First-principles data

* Pb3SnSe4 [Pm-3m]: DFT-r2SCAN (remark: doubtful: the cell and its end members may not have kept one structure) enthalpy of mixing ΔH_mix from the Fm-3m end members PbSe and SnSe 5.737 meV/atom